Computed values

ZrS3 (space group P21/m); the RPA on a reaction (on r2SCAN's orbitals); mean voltage with Li down to 0.05 V by the RPA: 1.39 V